Calculated properties

La<sub>2</sub>Rh<sub>3</sub>Zn (R-3m) was studied in r²SCAN, where its d<sub>NN</sub>(Rh–Zn) equals 2.59 Å and its d<sub>NN</sub>(La–Rh) equals 2.89 Å. Within r²SCAN, SrTl<sub>3</sub> (Pm-3m) is found to have a bulk modulus B of 33 GPa.